Simulation summary

According to PBEsol on HSE06 geometries, a nitrogen interstitial in cubic diindium trioxide (charge state +2, total spin 1/2, approximate point group C1) has a sum of In atomic spin populations of 0.04 electrons, a sum of N atomic spin populations of 0.58 electrons and a sum of O atomic spin populations of 0.38 electrons.